Calculated properties

Formula; Symmetry; System; Functional; Remark; Result
amorphous phase of GeS2; -; one triplet O2 molecule, closest guest–host pair O···S at 2.94 Å, in one cell's bottleneck centred 2.42 Å from the nearest atom of the glass without the guest; transition-state theory on r2SCAN+rVV10; "not checked against measurements; a learned potential made the glass; the search can miss sites where the gas takes an electron or reacts; the top is approximate, as no saddle converged; uncertain by an order of magnitude or more; a real film may be far more permeable"; "log10 of the permeability in mol/(m s Pa) (that cell's, dilute gas, 25 °C) -21.3; log10 of the permeability in mol/(m s Pa) (that cell's, dilute gas, 200 °C) -18.8; log10 of the permeability in mol/(m s Pa) (that cell's, dilute gas, 400 °C) -17.5"
hydroxylated α-cristobalite SiO2(101) (single silanols, 4.9 OH/nm²); -; "Ta atom (in C6H20N4Ta; bonded to 4 N, and to O of the surface) of the adsorbed product of the step O-Ta(NMe2)4* + NH3 → O-Ta(NH2)(NMe2)3* + HNMe2 (earlier: Ta(NMe2)5 binds at O-H and loses NMe2 as HNMe2), areal coverage of 0.61 per square nanometer"; r2SCAN ΔSCF on r2SCAN+rVV10 geometries; "its lab check passed, but had no case like this; its calibration, in a metal, may not carry over; the product may have lower forms; less sure for a transition metal in a compound"; core-level Ta 4f7/2 binding energy (from the vacuum level of the adsorbate-free surface, calibrated to one measured line) 30.68 eV
amorphous phase of InGaZnO4 (3 K/ps quench); -; "Ga atom (bonded to 5 O; 3.59 Å from the defect) at interstitial H (charge +1; as a hydroxyl; nearest metals In at 2.6 Å, In at 2.6 Å, In at 2.6 Å, Zn at 2.7 Å and Zn at 3.0 Å)"; HSE06 on r2SCAN geometries; "such values missed their lab check; a learned potential made the glass"; quadrupole coupling C_Q of ⁷¹Ga -18.2 MHz
cubic Y2O3; Ia-3; N on O's site next to Si on Y's site, charge +2, C1 symmetry, atom: the defect's N, with 1 O, 1 Si and 2 Y as neighbours; r²SCAN; -; "on-site force constant (stiffest axis, with all other atoms held) 29.3 eV/Å²; on-site force constant (middle axis, with all other atoms held) 12.1 eV/Å²; on-site force constant (softest axis, with all other atoms held) 4.80 eV/Å²"
the gas-phase oxygen transfer IrCl3 + N2O → IrOCl3 + N2; -; -; r2SCAN-D4//ωB97X-D3(BJ); "the same calculation in ωB97M-V missed its lab check on transition metals' reaction enthalpies; strong spin-orbit coupling is left out"; reaction enthalpy at 298 K -182.8 kJ/mol
the second intermediate in the aqueous cleavage of the Si-N bond of Si(OH)3-NHSi(NH2)3 (a cluster model of silicon nitride) by HF with H3O⁺; -; "3 further explicit waters, etchant at 1 mol/L, its parts already together, associative path; at this point: adduct"; ωB97M-V/SMD//B3LYP-D4; -; "Si-N Wiberg bond order (bond to the leaving group) 0.39; intrinsic atomic orbital charge on the central Si 1.90 e; intrinsic atomic orbital charge on the leaving N -0.96 e; Si-F Wiberg bond order (new bond) 0.51"
aqueous cleavage of the Si-O bond of SiF-O at a bridgehead of the cage Si(OSiH2O)3SiH (a cluster model of SiO2) by HF with H3O⁺; -; 1 M pre-complexed etchant, +3 explicit H2O, associative route; ωB97M-V/C-PCM//B3LYP-D4; "this method missed its lab check; in ωB97M-V/SMD it lies below a neighboring minimum, so is no barrier from that side"; "Gibbs energy of the second transition state relative to the separated reactants (H transfer, 25 °C) 61.5 kJ/mol; Gibbs energy of the third transition state relative to the separated reactants (Si-O breaks, 25 °C) 51.8 kJ/mol"
I-adsorbed Ru(0001) (θ = 7.9 I/nm², initially adsorbate-free surface); -; 0.76 nm^2 surface supercell; r2SCAN+rVV10; from a provisional projection; "mean I-Ru ICOHP (added I bonded to 2 Ru) -1.86 eV; mean I-Ru bond order ICOBI (added I bonded to 2 Ru) 0.34"
wurtzite-phase Al0.67Sc0.33N (0001) layer between two grounded Ti-terminated TiN (111) contacts; -; 8 cation planes thick, ordered alloy with zigzag chains of the rarer cation, rock-salt TiN strained to fit the film, abrupt single-domain model, polarized from bottom to top, with one added H atom in the layer of cation plane 3 from the bottom, one per 55 Å², neutral cell; r2SCAN+rVV10; "not checked against measurements; the electrode is strained by up to 5.6%"; "formation energy of the added H (relative to H2 at 0 K, uncorrected) 1.66 eV; number of electrons that the defect gives the bottom electrode's own atoms (Bader) 0.27; number of electrons that the defect gives the top electrode's own atoms (Bader) 0.01; Bader charge of the added H 0.37 e"
gaseous Si(nPr)(OMe); -; name: methoxo(propyl)silicon; binary-encounter-Bethe (BEB) theory on G0W0 levels//ωB97X-D3(BJ); this method missed its lab check; peak total electron-impact ionization cross section 17.5 Å²
(Y, Sb) co-doped rutile TiO2 with 1 Y and 1 Sb on Ti sites in 16 formula units; -; energetically most favorable arrangement found, stress-free monoclinic cell (Cm), referred to ideal rutile axes with a ≤ b; PBEsol on r2SCAN+rVV10 geometries; "not checked against measurements; the rutile cell can't hold a distortion that may lower it"; "mean Born effective charge of Ti along a 6.03 e; mean Born effective charge of Ti along b 6.03 e; mean Born effective charge of Ti along c 7.25 e; mean Born effective charge of Y along a 4.33 e; mean Born effective charge of Y along b 4.33 e; mean Born effective charge of Y along c 4.98 e"
pristine rutile TiO2(110); -; "C atom (in C2H6In; bonded to 3 H and In; one of 2 alike) of the adsorbed product of the step InMe3 → InMe2* + Me*, areal coverage of 0.87 per square nanometer"; PBEsol ΔSCF on r2SCAN+rVV10 geometries; "not checked against measurements; the product may have lower forms"; core-level C 1s binding-energy shift (relative to C bonded to 3 H and In in gaseous InMe3) 0.15 eV